Calculated properties

amorphous InGaZnO₄, O atom (bonded to 1 In, 1 Ga and 1 Zn; 2.68 Å from the defect) at interstitial H (charge +1; as a hydroxyl; nearest metals Zn at 2.3 Å, Zn at 2.5 Å, In at 2.5 Å, In at 2.6 Å and In at 2.8 Å) by r²SCAN (remark: not checked against measurements; a learned potential made the glass; without the cell's charged background, about 0.2 eV higher per unit of positive charge; with the core hole its sign may differ) -> initial-state O 1s core-level binding energy shift relative to the O average in the defect-free film -0.31 eV, ΔEB(O 1s, initial state) with respect to the same site in the defect-free cell 0.02 eV